First-principles data

Task: estimate the a collision-limit estimate on ωB97M-V//PBE0-D3(BJ) result for the gas-phase reaction Pb(OEt)4 → Pb(OEt)3 + OEt (remark: not checked against measurements).
Answer: upper-limit estimate of log10(k_∞ / s⁻¹) at T = 200 °C 0.0, upper-limit estimate of log10(k_∞ / s⁻¹) at T = 300 °C 3.6 and upper-limit estimate of log10(k_∞ / s⁻¹) at T = 400 °C 6.2

Task: estimate the a collision-limit estimate on ωB97M(2)//PBE0-D3(BJ) result for the gas-phase reaction SiH3(NEtMe) → SiH2(NEtMe) + H (remark: not checked against measurements).
Answer: upper-limit estimate of log10(k_∞ / s⁻¹) at T = 200 °C -24.6, upper-limit estimate of log10(k_∞ / s⁻¹) at T = 300 °C -17.4 and upper-limit estimate of log10(k_∞ / s⁻¹) at T = 400 °C -12.3

Q: What does a collision-limit estimate on ωB97M-V//PBE0-D3(BJ) give for the gas-phase reaction Al(NMe2)2 → Al(NMe2) + NMe2 (remark: not checked against measurements)?
A: The upper-limit estimate of log10(k_∞ / s⁻¹) at T = 200 °C is -0.8, the upper-limit estimate of log10(k_∞ / s⁻¹) at T = 300 °C is 2.6 and the upper-limit estimate of log10(k_∞ / s⁻¹) at T = 400 °C is 5.0.

Q: What does a collision-limit estimate on r²SCAN-D4//PBE0-D3(BJ) give for the gas-phase reaction W(OiPr)6 → W(OiPr)5 + OiPr (remark: not checked against measurements)?
A: The upper-limit estimate of log10(k_∞ / s⁻¹) at T = 200 °C is -15.0, the upper-limit estimate of log10(k_∞ / s⁻¹) at T = 300 °C is -8.5 and the upper-limit estimate of log10(k_∞ / s⁻¹) at T = 400 °C is -4.0.

Q: What does a collision-limit estimate on CCSD(T)//PBE0-D3(BJ) give for the gas-phase reaction SbH2(nPr) → SbH2 + nPr (remark: not checked against measurements)?
A: The upper-limit estimate of log10(k_∞ / s⁻¹) at T = 200 °C is -6.3, the upper-limit estimate of log10(k_∞ / s⁻¹) at T = 300 °C is -1.9 and the upper-limit estimate of log10(k_∞ / s⁻¹) at T = 400 °C is 1.2.

Q: What does a collision-limit estimate on CCSD(T)//PBE0-D3(BJ) give for the gas-phase reaction BCl2(NEtMe) → BCl(NEtMe) + Cl (remark: not checked against measurements)?
A: The upper-limit estimate of log10(k_∞ / s⁻¹) at T = 200 °C is -37.4, the upper-limit estimate of log10(k_∞ / s⁻¹) at T = 300 °C is -27.8 and the upper-limit estimate of log10(k_∞ / s⁻¹) at T = 400 °C is -21.1.

Task: estimate the a collision-limit estimate on CCSD(T)//PBE0-D3(BJ) result for the gas-phase reaction SeClI → SeCl + I (remark: not checked against measurements; spin-orbit coupling is treated only roughly).
Answer: upper-limit estimate of log10(k_∞ / s⁻¹) at T = 200 °C -1.6, upper-limit estimate of log10(k_∞ / s⁻¹) at T = 300 °C 1.3 and upper-limit estimate of log10(k_∞ / s⁻¹) at T = 400 °C 3.4

Q: What does a collision-limit estimate on ωB97M-V//PBE0-D3(BJ) give for the gas-phase reaction ZrF4(NH2Me) → ZrF4 + MeNH2 (remark: not checked against measurements)?
A: The upper-limit estimate of log10(k_∞ / s⁻¹) at T = 200 °C is 6.0, the upper-limit estimate of log10(k_∞ / s⁻¹) at T = 300 °C is 8.0 and the upper-limit estimate of log10(k_∞ / s⁻¹) at T = 400 °C is 9.4.

Q: What does a collision-limit estimate on ωB97M(2)//PBE0-D3(BJ) give for the gas-phase reaction Cu(iPr-amd) → Cu + iPr-amd (iPr-amd: N,N'-diisopropylacetamidinato) (remark: not checked against measurements)?
A: The upper-limit estimate of log10(k_∞ / s⁻¹) at T = 200 °C is -14.5, the upper-limit estimate of log10(k_∞ / s⁻¹) at T = 300 °C is -9.0 and the upper-limit estimate of log10(k_∞ / s⁻¹) at T = 400 °C is -5.2.

Task: estimate the a collision-limit estimate on PBE0-D3(BJ) result for the gas-phase reaction GaH2(hmds) → GaH2 + hmds (hmds: bis(trimethylsilyl)amido) (remark: not checked against measurements).
Answer: upper-limit estimate of log10(k_∞ / s⁻¹) at T = 200 °C -23.6, upper-limit estimate of log10(k_∞ / s⁻¹) at T = 300 °C -16.2 and upper-limit estimate of log10(k_∞ / s⁻¹) at T = 400 °C -11.0

Q: What does a collision-limit estimate on ωB97M-V//PBE0-D3(BJ) give for the gas-phase reaction GaH2(NiPr2) → GaH2 + NiPr2 (remark: not checked against measurements)?
A: The upper-limit estimate of log10(k_∞ / s⁻¹) at T = 200 °C is -17.0, the upper-limit estimate of log10(k_∞ / s⁻¹) at T = 300 °C is -10.7 and the upper-limit estimate of log10(k_∞ / s⁻¹) at T = 400 °C is -6.3.

Task: estimate the a collision-limit estimate on PBE0-D3(BJ) result for the gas-phase reaction GeH3(NEt2) → GeH2(NEt2) + H (remark: not checked against measurements).
Answer: upper-limit estimate of log10(k_∞ / s⁻¹) at T = 200 °C -18.0, upper-limit estimate of log10(k_∞ / s⁻¹) at T = 300 °C -11.9 and upper-limit estimate of log10(k_∞ / s⁻¹) at T = 400 °C -7.6

Q: What does a collision-limit estimate on ωB97M(2)//PBE0-D3(BJ) give for the gas-phase reaction WOF4(thf) → WOF4 + THF (thf: tetrahydrofuran) (remark: not checked against measurements)?
A: The upper-limit estimate of log10(k_∞ / s⁻¹) at T = 200 °C is 6.9, the upper-limit estimate of log10(k_∞ / s⁻¹) at T = 300 °C is 8.9 and the upper-limit estimate of log10(k_∞ / s⁻¹) at T = 400 °C is 10.3.

Task: estimate the a collision-limit estimate on CCSD(T)//PBE0-D3(BJ) result for the gas-phase reaction ZnCl(NEtMe) → Zn(NEtMe) + Cl (remark: not checked against measurements).
Answer: upper-limit estimate of log10(k_∞ / s⁻¹) at T = 200 °C -32.9, upper-limit estimate of log10(k_∞ / s⁻¹) at T = 300 °C -24.2 and upper-limit estimate of log10(k_∞ / s⁻¹) at T = 400 °C -18.0

Q: What does a collision-limit estimate on CCSD(T)//PBE0-D3(BJ) give for the gas-phase reaction In(iPr)Cl2 → InCl2 + iPr (remark: not checked against measurements)?
A: The upper-limit estimate of log10(k_∞ / s⁻¹) at T = 200 °C is -6.4, the upper-limit estimate of log10(k_∞ / s⁻¹) at T = 300 °C is -1.9 and the upper-limit estimate of log10(k_∞ / s⁻¹) at T = 400 °C is 1.3.

Q: What does a collision-limit estimate on ωB97M-V//PBE0-D3(BJ) give for the gas-phase reaction [CoI2]2 → 2 CoI2 (remark: not checked against measurements; spin-contaminated; a ground state's spin is unsure; spin-orbit coupling is treated only roughly)?
A: The upper-limit estimate of log10(k_∞ / s⁻¹) at T = 200 °C is 2.8, the upper-limit estimate of log10(k_∞ / s⁻¹) at T = 300 °C is 5.4 and the upper-limit estimate of log10(k_∞ / s⁻¹) at T = 400 °C is 7.2.

Task: estimate the a collision-limit estimate on CCSD(T)//PBE0-D3(BJ) result for the gas-phase reaction BF3(OMe2) → BF3 + Me2O (remark: not checked against measurements).
Answer: upper-limit estimate of log10(k_∞ / s⁻¹) at T = 200 °C 11.3 and upper-limit estimate of log10(k_∞ / s⁻¹) at T = 300 °C 12.4

Task: estimate the a collision-limit estimate on r²SCAN-D4//PBE0-D3(BJ) result for the gas-phase reaction Ti(GeH3)(NMe2)3 → Ti(NMe2)3 + GeH3 (remark: not checked against measurements).
Answer: upper-limit estimate of log10(k_∞ / s⁻¹) at T = 200 °C -8.7, upper-limit estimate of log10(k_∞ / s⁻¹) at T = 300 °C -4.0 and upper-limit estimate of log10(k_∞ / s⁻¹) at T = 400 °C -0.7

Q: What does a collision-limit estimate on PBE0-D3(BJ) give for the gas-phase reaction TaCl3(OiPr)2 → TaCl2(OiPr)2 + Cl (remark: not checked against measurements)?
A: The upper-limit estimate of log10(k_∞ / s⁻¹) at T = 200 °C is -27.1, the upper-limit estimate of log10(k_∞ / s⁻¹) at T = 300 °C is -19.3 and the upper-limit estimate of log10(k_∞ / s⁻¹) at T = 400 °C is -13.8.

Q: What does a collision-limit estimate on ωB97M-V//PBE0-D3(BJ) give for the gas-phase reaction Fe(dmap)3 → Fe(dmap)2 + dmap (dmap: 1-dimethylamino-2-propoxo) (remark: not checked against measurements; a ground state's spin is unsure)?
A: The upper-limit estimate of log10(k_∞ / s⁻¹) at T = 200 °C is -6.9, the upper-limit estimate of log10(k_∞ / s⁻¹) at T = 300 °C is -1.9 and the upper-limit estimate of log10(k_∞ / s⁻¹) at T = 400 °C is 1.5.

Task: estimate the a collision-limit estimate on ωB97M-V//PBE0-D3(BJ) result for the gas-phase reaction TiCl3(NSi2H6) → TiCl3 + NSi2H6 (NSi2H6: disilylamido) (remark: not checked against measurements; unsure, as CCSD(T) disagrees).
Answer: upper-limit estimate of log10(k_∞ / s⁻¹) at T = 200 °C -18.3, upper-limit estimate of log10(k_∞ / s⁻¹) at T = 300 °C -11.7 and upper-limit estimate of log10(k_∞ / s⁻¹) at T = 400 °C -7.1

Task: estimate the a collision-limit estimate on ωB97M-V//PBE0-D3(BJ) result for the gas-phase reaction ZnMe(NMe2) → Zn(NMe2) + Me (remark: not checked against measurements).
Answer: upper-limit estimate of log10(k_∞ / s⁻¹) at T = 200 °C -17.3, upper-limit estimate of log10(k_∞ / s⁻¹) at T = 300 °C -11.1 and upper-limit estimate of log10(k_∞ / s⁻¹) at T = 400 °C -6.7

Q: What does a collision-limit estimate on ωB97M(2)//PBE0-D3(BJ) give for the gas-phase reaction NbCl5(NH2Me) → NbCl5 + MeNH2 (remark: not checked against measurements)?
A: The upper-limit estimate of log10(k_∞ / s⁻¹) at T = 200 °C is 4.4, the upper-limit estimate of log10(k_∞ / s⁻¹) at T = 300 °C is 6.8 and the upper-limit estimate of log10(k_∞ / s⁻¹) at T = 400 °C is 8.4.

Q: What does a collision-limit estimate on ωB97M(2)//PBE0-D3(BJ) give for the gas-phase reaction Rh(MeCp)(C2H4)2 → Rh(C2H4)2 + MeCp (remark: not checked against measurements; far from the other functionals)?
A: The upper-limit estimate of log10(k_∞ / s⁻¹) at T = 200 °C is -21.6, the upper-limit estimate of log10(k_∞ / s⁻¹) at T = 300 °C is -14.3 and the upper-limit estimate of log10(k_∞ / s⁻¹) at T = 400 °C is -9.1.

Q: What does a collision-limit estimate on r²SCAN-D4//PBE0-D3(BJ) give for the gas-phase reaction [Ga(OSiMe3)3]2 → 2 Ga(OSiMe3)3 (remark: not checked against measurements)?
A: The upper-limit estimate of log10(k_∞ / s⁻¹) at T = 200 °C is -4.4, the upper-limit estimate of log10(k_∞ / s⁻¹) at T = 300 °C is 0.2 and the upper-limit estimate of log10(k_∞ / s⁻¹) at T = 400 °C is 3.4.

Task: estimate the a collision-limit estimate on ωB97M-V//PBE0-D3(BJ) result for the gas-phase reaction SrCl2 → SrCl + Cl (remark: not checked against measurements).
Answer: upper-limit estimate of log10(k_∞ / s⁻¹) at T = 200 °C -37.6, upper-limit estimate of log10(k_∞ / s⁻¹) at T = 300 °C -28.3 and upper-limit estimate of log10(k_∞ / s⁻¹) at T = 400 °C -21.7

Task: estimate the a collision-limit estimate on r²SCAN-D4//PBE0-D3(BJ) result for the gas-phase reaction [Bi(OEt)3]2 → 2 Bi(OEt)3 (remark: not checked against measurements).
Answer: upper-limit estimate of log10(k_∞ / s⁻¹) at T = 200 °C 11.5

Task: estimate the a collision-limit estimate on PBE0-D3(BJ) result for the gas-phase reaction La(SiMe3)Cl2 → LaCl2 + SiMe3 (remark: not checked against measurements).
Answer: upper-limit estimate of log10(k_∞ / s⁻¹) at T = 200 °C -5.7, upper-limit estimate of log10(k_∞ / s⁻¹) at T = 300 °C -1.4 and upper-limit estimate of log10(k_∞ / s⁻¹) at T = 400 °C 1.6

Task: estimate the a collision-limit estimate on ωB97M-V//PBE0-D3(BJ) result for the gas-phase reaction Ge(CF3)Cl3 → GeCl3 + CF3 (remark: not checked against measurements).
Answer: upper-limit estimate of log10(k_∞ / s⁻¹) at T = 200 °C -11.7, upper-limit estimate of log10(k_∞ / s⁻¹) at T = 300 °C -6.3 and upper-limit estimate of log10(k_∞ / s⁻¹) at T = 400 °C -2.4

Q: What does a collision-limit estimate on ωB97M(2)//PBE0-D3(BJ) give for the gas-phase reaction InCl2(NEt2) → InCl2 + NEt2 (remark: not checked against measurements)?
A: The upper-limit estimate of log10(k_∞ / s⁻¹) at T = 200 °C is -7.3, the upper-limit estimate of log10(k_∞ / s⁻¹) at T = 300 °C is -2.6 and the upper-limit estimate of log10(k_∞ / s⁻¹) at T = 400 °C is 0.6.

Q: What does a collision-limit estimate on ωB97M(2)//PBE0-D3(BJ) give for the gas-phase reaction RuI3 → RuI2 + I (remark: not checked against measurements; spin-orbit coupling is treated only roughly)?
A: The upper-limit estimate of log10(k_∞ / s⁻¹) at T = 200 °C is -3.8, the upper-limit estimate of log10(k_∞ / s⁻¹) at T = 300 °C is -0.4 and the upper-limit estimate of log10(k_∞ / s⁻¹) at T = 400 °C is 1.9.

Q: What does a collision-limit estimate on ωB97M(2)//PBE0-D3(BJ) give for the gas-phase reaction [Sc(OMe)3]2 → 2 Sc(OMe)3 (remark: not checked against measurements)?
A: The upper-limit estimate of log10(k_∞ / s⁻¹) at T = 200 °C is -8.4, the upper-limit estimate of log10(k_∞ / s⁻¹) at T = 300 °C is -3.3 and the upper-limit estimate of log10(k_∞ / s⁻¹) at T = 400 °C is 0.3.